Simulation summary

compound  system  functional  remark  initial-state Zn 1s binding-energy shift (relative to its element's mean in the defect-free film) [eV]  initial-state Zn 1s binding-energy shift (relative to the same atom without the defect) [eV]
InGaZnO4 (amorphous, low density, 5.53 g/cm³)  Zn atom (bonded to 4 O; 2.81 Å from the defect) at interstitial H (charge +1; as a hydroxyl; nearest metals Zn at 2.3 Å, Ga at 2.5 Å, In at 2.6 Å, Zn at 2.8 Å and In at 2.9 Å)  DFT-r2SCAN  not checked against measurements; a learned potential made the glass; without the cell's charged background, about 0.2 eV higher per unit of positive charge; with the core hole its sign may differ  -0.09  0.12